Simulation summary

- α-cristobalite SiO<sub>2</sub>(101) with single silanols (one OH per surface Si) at 4.9 per nm², reaction O-Ta(NMe2)4* + OH → O-Ta(NMe2)3(OH)* + NMe2 (ligand's substitution by a radical; following O-H* + Ta(NMe2)5 → O-Ta(NMe2)4* + HNMe2; the grafted Ta is bonded to one O of the surface), 1.63 nm² cell: HSE06-D3(BJ)//r2SCAN+rVV10 (remark: not checked against measurements; a lower path may exist; an electron probably moves on adsorption; the saddle may be that of another motion; the surface has already gained unpaired spins) barrier height referenced to the adsorbed state 0.88 eV, effective energy barrier including the desorption step (largest climb from any state to any later state) 0.92 eV